[r²SCAN+rVV10] hydroxylated wurtzite ZnO(0001), with 5.6 bridging OH per nm², MoCl5 adsorbed on a full inhibitor layer of (dimethylamino)trimethylsilane (bound by SiMe3(NMe2) + H* → SiC3H9* + C2H7N; 2.8 per nm²), less one molecule per cell,, 1.44 nm² cell (remark: the polar slab has an unscreened field): d_min(Cl_molecule–Zn_surface) = 2.49 angstrom, d_min(Mo_molecule–O_surface) = 1.73 angstrom, sum of the Bader net atomic charges over the adsorbed molecule = -0.66 e